Simulation summary

| formula | space group | case | method | electronic density of states near the Fermi level (within about 0.2 eV) [states/eV per atom] |
|---|---|---|---|---|
| Cd₂SnSeTe₂ | #71 | keeping the Pb₂SnSeTe₂ lattice | r2SCAN meta-GGA | 0.223 |